Computed values

CaZrV2O8 in I-4m2, tetragonal, (100) slab, 3.5 Å slab by r²SCAN => surface formation energy 0.7 J/m2
Au3Ag4 in C2/m, monoclinic, (100) slab, 12.3 Å slab by HISS (remark: doubtful: it includes the strain energy of another functional's geometry) => surface formation energy 1.0 J/m2
Ta4Ru in I4/m, (100) surface, 7.2 Å film by r2SCAN+D3(BJ) => surface formation energy 3.4 J/m2
Ta2AgAl3 in P63/mmc, (10-10) surface, 13.4 Å film by EAM (force field) => surface formation energy 1.3 J/m2
RuTlTeO6 in P312, (11-20) surface, 5.3 Å film by PBEsol => surface formation energy 0.4 J/m2
Mg7In2 in P-31m, trigonal, (11-20) slab, 11.0 Å slab by MS0 (remark: doubtful: it includes the strain energy of another functional's geometry) => surface formation energy 0.7 J/m2
CaPd2Sn in Pmmn, (001) surface, 10.6 Å film by r2SCAN+D3(BJ) => surface formation energy 0.9 J/m2
KSmPdO3 in C2/m, monoclinic, (100) slab, 6.3 Å slab by PBEsol => surface formation energy 0.6 J/m2
Mg2HgZnS4 in I-42m, tetragonal, (100) slab, 5.7 Å slab by PET-OMat-S+D3(BJ) (machine-learned potential) => surface formation energy 1.1 J/m2
CdAlSbSe in R3m, rhombohedral, (11-20) slab, 6.5 Å slab by mBEEF (remark: doubtful: it includes the strain energy of another functional's geometry) => surface formation energy 0.5 J/m2
Rh4PdAl5 in P4/mmm, tetragonal, (110) slab, 8.3 Å slab by r²SCAN => surface formation energy 1.9 J/m2
TiGeN2O in Cc, monoclinic, (010) slab, 6.0 Å slab by AM05 (remark: doubtful: it includes the strain energy of another functional's geometry) => surface formation energy 1.4 J/m2